1. SiSn in I-4m2: optB88-vdW volume 23.1 Å³/atom
2. CSi7 in Pm, -1.5% uniaxial strain along [100]: DFT-r2SCAN lattice constant a 5.944 Å, lattice constant b 3.629 Å, lattice constant c 6.347 Å, density 2.530 g/cm³, mean distance to the nearest neighbour 2.127 Å, shortest distance from C to its first shell of neighbours 1.927 Å
3. Ni2CoFe in Pmm2, -1% biaxial strain in the (001) plane: DFT-PBEsol lattice constant a 3.447 Å, lattice constant b 3.456 Å, lattice constant c 7.047 Å, density 9.186 g/cm³, mean distance to the nearest neighbour 2.441 Å, shortest distance from Co to its first shell of neighbours 2.440 Å
4. Sn3Mo2S10 in C2/m, +2.4% uniaxial strain along [010]: rev-vdW-DF2 longest distance from Sn to its first shell of neighbours 2.609 Å, mean transverse strain -0.942 %
5. GeSiO4 in P-421m, at 2.5 GPa: DFT-r2SCAN mean electron effective mass 0.38 m_e
6. α-Fe2O3 in R-3c, spins ferromagnetic: WC net magnetic moment 1.45 μB/atom; vs observed: Fe2O3 (α (hematite), R-3c): saturation moment per atom 0.002 μB (in a saturating field, along perpendicular to [111], weak ferromagnetic moment of canted antiferromagnet)
7. Co2OTe in P21/m: LAK density of states within about 0.2 eV of the Fermi level 0.473 states/eV per atom, largest spin moment on one atom 2.198 μB
8. SnSiO4 in Cmmm, +2.4% biaxial strain in the (001) plane: PET-OMAD-S (machine-learned potential) volume 10.3 Å³/atom
9. CuGe3Te4 in Cmmm, +0.8% uniaxial strain along [001]: DFT-PBE density of states within about 0.2 eV of the Fermi level 0.432 states/eV per atom, energy relative to the unstrained cell 0.295 meV/atom, uniaxial stress, positive in tension 0.554 GPa
10. Pd2HfTe4Se2 in P3m1, +0.8% biaxial strain in the (0001) plane: PBE+D3(BJ) calculated band gap 0.00 eV
11. BaSrO2 in R-3m, +0.75% shear strain between [0001] and [11-20]: HSE06@PBE calculated band gap 3.99 eV
12. Ba3Ti2SnO9 in Pmm2: DFT-PBE mean electron effective mass 1.05 m_e
13. Ta2O5 (tantalum pentoxide) in Cmmm, -0.8% biaxial strain in the (001) plane: DFT-PBEsol energy relative to the unstrained cell 3.343 meV/atom, mean in-plane stress, positive in tension -4.981 GPa
14. SiSe2 in P-3m1: DFT-HSE06 calculated band gap 0.98 eV; vs observed: SiSe2 (phase not stated): band gap 2.4 eV
15. C in Cmcm: DFT-r2SCAN density 3.255 g/cm³, mean distance to the nearest neighbour 1.524 Å, lattice constant a 2.507 Å, lattice constant b 7.034 Å, lattice constant c 8.340 Å, shortest distance from C to another atom 1.517 Å; vs observed: C (phase not stated): density 3.5 g/cm³ (293 K, higher of two allotrope values)
16. SrHfSe3 (strontium hafnium selenide) in Pm-3m: DFT-PBEsol Poisson's ratio (Hill average) 0.303, longitudinal speed of sound in a polycrystal 4.254 km/s, transverse speed of sound in a polycrystal 2.262 km/s, elastic Debye temperature 249.6 K